Computed values

compound	symmetry	case	method	remark	result
TaVO5(100) surface	No. 62	-	r²SCAN	-	E_vac − E_VBM 8.55 eV
ZnVO3F	No. 31	-	r2SCAN+rVV10	-	magnetic moment 0.00 μB/atom
Nb2PSe2	No. 11	-	r²SCAN	-	B_0 86 GPa
KIn2AsSe2	No. 160	-	r2SCAN+rVV10	-	theoretical energy band gap 0.00 eV
BiCoS	No. 198	-	HSE06	-	theoretical minimum direct band gap 1.08 eV
Fe5Al4Si	No. 123	-	r²SCAN	-	calculated density 5.72 g/cm³; formation energy with respect to competing phases 29 meV/atom; cohesive energy per atom 4.47 eV per atom; density of states at the Fermi level 0.39 per eV per atom
TiTa3C4(100) surface	No. 221	-	r²SCAN	on the TiTaC2 side of (100), with the saddle 0.20 eV below the gas	r²SCAN barrier height E_b for dissociative chemisorption of gaseous H2O 0.00 eV
B25C6N25	No. 1	-	HSE06	-	formation enthalpy -1.15 eV per atom
Tc3C2	No. 187	-	r²SCAN	-	formation enthalpy -0.04 eV per atom
BaSnN2	No. 19	-	HSE06	-	theoretical energy band gap 2.63 eV
Ni2AlTaO6	No. 146	neutral O vacancy defect (Vac_O)	r2SCAN+U	-	total magnetic moment change ΔM upon vacancy formation 0.00 μB
K7Tl3Hg9MoS20	C2	-	r2SCAN+rVV10	-	formation enthalpy -0.63 eV per atom